Calculations on rutile TiO2 ((100) film strained 25% of the way to the lattice of WO2, space group Pnnm, the ideal rutile cell's axes, single domain at 0 K and fixed strain) with r²SCAN+rVV10 with PBEsol's Born charges and ε∞ (remark: this method missed its lab check; undoped rutile TiO2 comes out much too soft) yield a permittivity between fields of ±1 MV/cm (normal to the film) of 176, a polarization induced by 1 MV/cm (normal to the film) of 15.53 μC/cm² and an energy density stored at 1 MV/cm (normal to the film) of 7.29 J/cm³.
With DFT (LDA), we obtain for perovskite-type PbZrO3 (single-domain R3c phase at 0 K, strain fixed at the stress-free geometry, pseudocubic a ≤ b ≤ c) (remark: not checked against measurements; the cell is polar, so this may be a frozen ferroelectric's response) a permittivity between fields of ±1 MV/cm (along c) of 69.0, a polarization induced by 1 MV/cm (along c, in the stiffer sense) of 5.19 μC/cm², an energy density stored at 1 MV/cm (along c, in the stiffer sense) of 2.50 J/cm³, a polarization induced by 1 MV/cm (along c, in the softer sense) of 6.86 μC/cm² and an energy density stored at 1 MV/cm (along c, in the softer sense) of 3.61 J/cm³.
Calculations on Be-substituted rocksalt MgO (1 Be_Mg per 16-f.u. cell) ((001) film clamped to the lattice of TiN, space group Cm, pseudocubic axes a ≤ b, single domain at 0 K and fixed strain) with DFT (LDA) (remark: not checked against measurements; r2SCAN+rVV10 misses the rise in permittivity seen in real (Be,Mg)O films) yield a permittivity between fields of ±1 MV/cm (normal to the film) of 9.51, a polarization induced by 1 MV/cm (normal to the film, in the stiffer sense) of 0.75 μC/cm² and an energy density stored at 1 MV/cm (normal to the film, in the stiffer sense) of 0.37 J/cm³.
Calculations on rutile TiO2 with 1 Ge for Ti in 8 formula units ((110) film clamped to the lattice of MoO2, space group Cm, the ideal rutile cell's axes a ≤ b, single domain at 0 K and fixed strain) with r²SCAN+rVV10 with PBEsol's Born charges and ε∞ (remark: this method missed its lab check; for one orientation of the dopants; undoped rutile TiO2 comes out much too soft) yield a permittivity between fields of ±1 MV/cm (normal to the film) of 58.2, a polarization induced by 1 MV/cm (normal to the film) of 5.07 μC/cm² and an energy density stored at 1 MV/cm (normal to the film) of 2.51 J/cm³.